Simulation summary

At the DFT (r2SCAN) level, t-Hf0.5Zr0.5O2:Er (P42/nmc) with 6.25% Er on the cation sublattice and 1.56% charge-compensating V_O on the O sublattice (clamped to the polar phase's (111) plane at -2% biaxial strain, in its own lowest orientation, one quasi-random Hf15Zr15Er2O63 cell) (remark: the same calculation in r2SCAN+rVV10 missed its lab check; the tetragonal cell is distorted, and is tetragonal only on average) shows an energy relative to the polar Pca21 film of 1.7 meV per formula unit.
At the r²SCAN+rVV10 level, t-Hf0.5Zr0.5O2:Be (P42/nmc) with 3.12% Be on the cation sublattice and 1.56% charge-compensating V_O on the O sublattice (clamped to the polar phase's (001) plane at 0% biaxial strain, in its own lowest orientation, one quasi-random Zr16Hf15BeO63 cell) (remark: this method missed its lab check; the tetragonal cell is distorted, and is tetragonal only on average) shows an energy relative to the polar Pca21 film of 20.3 meV per formula unit.
At the DFT (PBEsol) level, scandium-doped HfO2 in the polar Pca2_1 phase, Sc on 12.5% of cation sites with compensating V_O on 3.12% of O sites (clamped to the polar phase's (111) plane at -2% biaxial strain, in its own lowest orientation, one quasi-random Hf28Sc4O62 cell) (remark: not checked against measurements) shows an energy relative to the polar Pca21 film of -1.0 meV per formula unit.
At the DFT (r2SCAN) level, Ti-doped antipolar orthorhombic Pbca HfO2 with 6.25% of the cation sites occupied by Ti (clamped to the polar phase's (001) plane at 0% biaxial strain, in its own lowest orientation, one quasi-random Hf30Ti2O64 cell) (remark: not checked against measurements) shows an energy relative to the polar Pca21 film of -10.0 meV per formula unit.
According to DFT (LDA), Ce-doped polar orthorhombic ZrO2 (Pca2₁) with Ce on 6.25% of cation sites (clamped to the polar phase's (001) plane at +2% biaxial strain, in its own lowest orientation, one quasi-random Zr30Ce2O64 cell) (remark: not checked against measurements) has an energy relative to the polar Pca21 film of -9.6 meV per formula unit.
According to r²SCAN+rVV10, antipolar orthorhombic (Pbca) Hf0.5Zr0.5O2 with Gd on 12.5% of the cation sites and compensating vacancies on 3.12% of the O sites (clamped to the polar phase's (111) plane at 0% biaxial strain, in its own lowest orientation, one quasi-random Hf14Zr14Gd4O62 cell) (remark: not checked against measurements) has an energy relative to the polar Pca21 film of -2.6 meV per formula unit.
According to HSE06 on r²SCAN+rVV10 geometries, polar orthorhombic (Pca21) Hf0.5Zr0.5O2 with Ga on 12.5% of the cation sites and compensating vacancies on 3.12% of the O sites (clamped to the polar phase's (111) plane at 0% biaxial strain, in its own lowest orientation, one quasi-random Hf14Zr14Ga4O62 cell) (remark: not checked against measurements) has an energy relative to the polar Pca21 film of -2.5 meV per formula unit.
According to HSE06 on r²SCAN+rVV10 geometries, antipolar orthorhombic (Pbca) Hf0.5Zr0.5O2 with Ba on 3.12% of the cation sites and compensating vacancies on 1.56% of the O sites (clamped to the polar phase's (111) plane at +3% biaxial strain, in its own lowest orientation, one quasi-random Zr16Hf15BaO63 cell) (remark: not checked against measurements) has an energy relative to the polar Pca21 film of 5.8 meV per formula unit.